First-principles data

Zr3SnO8 (P-4m2) was studied in r2SCAN meta-GGA, where its K_0 equals 177 GPa.
A (111)-oriented surface of titanium copper gold silicide Ti₂CuAuSi₂ (P-4m2) was studied in the study of adsorption in BEEF-vdW (on RPBE's structures), where its BEEF-vdW ensemble spread of the H* binding energy equals 0.07 eV.